DFT results

DFT (r2SCAN) run on Mo [Im-3m], sheared along [11-1] on (112), cell otherwise free to relax (remark: past the first instability in r2SCAN) finished: d_min(Mo–Mo) at peak stress (neighbor pairs of the unstrained lattice) = 2.63 Å, length of the longest original Mo–Mo bond at the stress maximum = 3.43 Å